Simulation summary

With rev-vdW-DF2, we obtain for the band of the Ge-Si stretch of SiH3 bonded to Ge (one mode per cell) at the reacting site after the step SiH3CH3(g) → SiH3* + CH3* (at neighbouring atoms of two dimers in one row (bare Ge and bare Ge)) on otherwise H-terminated Si(001)-2×1 (2.4 nm² surface cell) (remark: the product may have lower forms) a harmonic wavenumber of 336 cm-1.
Calculations on a gain peak (mostly the O-H stretch of hydrogen-bonded OH bonded to Si; the higher in wavenumber of 2 such) in the infrared difference spectrum (after less before, reacting groups only, field normal to the surface, 20 cm-1 line width) of the step O-SiH2I* + H2O → O-SiH2(OH)* + HI (earlier: SiH2I2 binds at O-H and loses I as HI) on α-cristobalite SiO2(101) with 4.9 single silanols per nm² (1.6 nm² cell) with r2SCAN+rVV10 (remark: such values missed their lab check in r2SCAN+rVV10; the product may have lower forms) yield a harmonic wavenumber of 3611 cm-1.